Fe2Co3Pt2 in C2/m by r²SCAN (remark: doubtful: it relaxed to a cell whose proportions differ from the given one's by over 8%) → density of states N(E) averaged over approximately EF ± 0.4 eV 0.661 states/eV per atom, spin polarisation near the Fermi level -59.42 %, arithmetic mean of the Voigt and Reuss shear moduli 63.78 GPa, VRH-averaged elastic modulus E 173.2 GPa, maximum site-projected spin moment 3.132 μB, Voigt-Reuss-Hill Poisson ratio ν_VRH 0.358
Pd9PtAl4 in P1, far pair by r²SCAN → density of states N(E) averaged over approximately EF ± 0.4 eV 0.342 states/eV per atom
CaCu3S3 in R-3, V(S)⁰, cell size N_atoms = 28 by r2SCAN+rVV10 → density of states N(E) averaged over approximately EF ± 0.4 eV 0.460 states/eV per atom
Ti2WMoSe8 in Imm2 by GFN1-xTB (tight binding) → density of states N(E) averaged over approximately EF ± 0.4 eV 0.597 states/eV per atom
Hf3MoC3N in Amm2 by PBEsol → density of states N(E) averaged over approximately EF ± 0.4 eV 0.319 states/eV per atom
BaAg2Sn3 in P6/mmm, neutral Ag vacancy, 36-atom cell by r²SCAN → density of states N(E) averaged over approximately EF ± 0.4 eV 0.375 states/eV per atom
Sr2TiRuO6 in Fm-3m, K(Sr), 1 out of 8 by r²SCAN → density of states N(E) averaged over approximately EF ± 0.4 eV 0.184 states/eV per atom, spin polarisation near the Fermi level -96.85 %, total magnetic moment per cell 9 μB, maximum site-projected spin moment 1.368 μB
SrIrIn2Ga2 in Pmma by r2SCAN+SOC → density of states N(E) averaged over approximately EF ± 0.4 eV 0.273 states/eV per atom
FeSn2 in I4/mcm, Nb(Fe), 1 out of 8 by r2SCAN+rVV10 (remark: not the ground state) → density of states N(E) averaged over approximately EF ± 0.4 eV 0.523 states/eV per atom, spin polarisation near the Fermi level -20.62 %, total magnetic moment per cell 14.64 μB, maximum site-projected spin moment 2.569 μB
eta-Ti4Cu2O by LDA → density of states N(E) averaged over approximately EF ± 0.4 eV 0.987 states/eV per atom, maximum site-projected spin moment 0.000 μB
TaNb2MoS8 in Pmm2, Mo(Nb)⁰ (site 2 of 2), cell size N_atoms = 24 by rVV10 → density of states N(E) averaged over approximately EF ± 0.4 eV 0.588 states/eV per atom
W3Ag in Pm-3m by r2SCAN+SOC → density of states N(E) averaged over approximately EF ± 0.4 eV 0.573 states/eV per atom
ScZrCoGe2 in C2/m, Ti(Sc), 16.7% Ti substitution by r²SCAN → density of states N(E) averaged over approximately EF ± 0.4 eV 0.571 states/eV per atom
Mn3Zn2Ga2 in C2/m, V(Ga)⁰, cell size N_atoms = 28 by PBEsol → density of states N(E) averaged over approximately EF ± 0.4 eV 0.786 states/eV per atom, spin polarisation near the Fermi level -25.08 %, total magnetic moment per cell 33.63 μB, maximum site-projected spin moment 3.010 μB
Cs2TaBr6 in Fm-3m, V(Ta)⁰, cell size N_atoms = 36 by PBEsol → density of states N(E) averaged over approximately EF ± 0.4 eV 0.537 states/eV per atom
BaYCu2Ge2 in P-3m1, O(i)⁰, cell size N_atoms = 24 by HLE17 → density of states N(E) averaged over approximately EF ± 0.4 eV 0.391 states/eV per atom
La5CuBi3 in P6_3/mcm, Ag(Cu), 1 out of 4 by HSE06 → density of states N(E) averaged over approximately EF ± 0.4 eV 0.829 states/eV per atom
Ag9In5 in P3m1, Al substituting for In (site 2 of 5), 20% Al by OFR2 → density of states N(E) averaged over approximately EF ± 0.4 eV 0.320 states/eV per atom
Ta2ReS5Se in Cm, S(i)⁰, cell size N_atoms = 36 by rVV10 → density of states N(E) averaged over approximately EF ± 0.4 eV 0.311 states/eV per atom
CoNiAl6 in P-6m2, Fe(Ni), 1 out of 4 by PBEsol → density of states N(E) averaged over approximately EF ± 0.4 eV 0.298 states/eV per atom
SrZn5 in P6/mmm, K(Sr), 1 out of 6 by r²SCAN → density of states N(E) averaged over approximately EF ± 0.4 eV 0.366 states/eV per atom
Ti2W2C3 in R3m by vdW-DF3-opt1 → density of states N(E) averaged over approximately EF ± 0.4 eV 0.453 states/eV per atom
Sc6AlSn in P4/mmm, Pb(Sn), 1 out of 4 by SCAN+rVV10 → density of states N(E) averaged over approximately EF ± 0.4 eV 1.425 states/eV per atom
Mg2Au9Ag in P4/mmm, Cd(Mg), 1 out of 4 by r2SCAN+rVV10 → density of states N(E) averaged over approximately EF ± 0.4 eV 0.272 states/eV per atom
YPd4P2 in P42/mnm, neutral Y vacancy, 28-atom cell by r²SCAN → density of states N(E) averaged over approximately EF ± 0.4 eV 0.547 states/eV per atom
HfPd5Cu2 in C2/m, Pd(Cu)⁰, cell size N_atoms = 32 by HSE06 → density of states N(E) averaged over approximately EF ± 0.4 eV 0.138 states/eV per atom
LaCo2 in Fd-3m by OFR2 → density of states N(E) averaged over approximately EF ± 0.4 eV 1.008 states/eV per atom, spin polarisation near the Fermi level -42.15 %, maximum site-projected spin moment 0.787 μB
Ge2Si5C5 in P3m1, Ga(Si) (site 3 of 5), 1 out of 20 by LDA → density of states N(E) averaged over approximately EF ± 0.4 eV 0.112 states/eV per atom
D019 WIr3, Fe(W), 1 out of 6 by LDA → density of states N(E) averaged over approximately EF ± 0.4 eV 0.579 states/eV per atom, spin polarisation near the Fermi level 2.66 %, total magnetic moment per cell 4.179 μB, maximum site-projected spin moment 3.018 μB
Y3Ag3Si2Ge in P31m, As(Si), 1 out of 6 by HSEsol → density of states N(E) averaged over approximately EF ± 0.4 eV 0.154 states/eV per atom
Sr2MgIr4Sb3 in P-4m2, Sn substituting for Sb (5-fold site), 1 in 12 by r2SCAN+SOC → density of states N(E) averaged over approximately EF ± 0.4 eV 0.473 states/eV per atom
Pd7InSb2As2 in C2/m, Ga(As), 1 out of 8 by optB88-vdW → density of states N(E) averaged over approximately EF ± 0.4 eV 0.387 states/eV per atom